First-principles data

Calculations on the (001) surface of AgMo6Te6 [C2/m] (ending in Ag over Te and, on the other side, ending in Te over Te and Mo) with r²SCAN+rVV10 yield a mean surface excess energy per unit area of 0.40 J m-2 and a mean tensile surface stress averaged over in-plane directions of 0.0 N/m.
With r2SCAN, we obtain for the (110) surface of Ta5GeB2 [I4/mcm] (ending in half a plane of Ta over Ta2Ge2 and, on the other side, ending in half a plane of Ta over B) a mean surface excess energy per unit area of 3.14 J m-2 and a mean tensile surface stress averaged over in-plane directions of 3.5 N/m.
Calculations on the (1 0 1) facet of In₂SbAs [I4̄2d] (a half-occupied layer of Sb termination above In) with r²SCAN+rVV10 yield a mean surface excess energy per unit area of 0.75 J m-2 and a mean tensile surface stress averaged over in-plane directions of 1.1 N/m.
With r2SCAN, we obtain for the (0001) surface of Zr2CO [R3m] (ending in O over Zr and, on the other side, ending in Zr over C) a mean surface excess energy per unit area of 1.61 J m-2 and a mean tensile surface stress averaged over in-plane directions of -2.2 N/m.
With r²SCAN+rVV10, we obtain for the (01-18) surface of HgCdS2 [R3m] (ending in CdS (out of HgCdS2) over HgCdS2 and, on the other side, ending in HgS (out of HgCdS2) over HgCdS2) a mean surface excess energy per unit area of 0.52 J m-2 and a mean tensile surface stress averaged over in-plane directions of 0.2 N/m.
Calculations on the (0 1 1) facet of NbFeGe [Amm2] (NbFeGe termination above Fe and, on the other side, Fe termination above Ge) with r2SCAN yield a mean surface excess energy per unit area of 2.16 J m-2 and a mean tensile surface stress averaged over in-plane directions of 2.7 N/m.
Calculations on the (001) surface of Nb3GaC [Cmcm] (ending in Nb over C and, on the other side, ending in NbGa over Nb) with r2SCAN yield a mean surface excess energy per unit area of 2.56 J m-2 and a mean tensile surface stress averaged over in-plane directions of 3.7 N/m.
With r2SCAN, we obtain for the (0 0 1) facet of LaY₂TaO₇ [Cmcm] (Y₂O₃ termination above 2 O and, on the other side, 2 O termination above LaTa) a mean surface excess energy per unit area of 1.28 J m-2, a height of occupied surface states above the valence-band maximum (VBM) of 0.63 eV and a mean tensile surface stress averaged over in-plane directions of 0.9 N/m.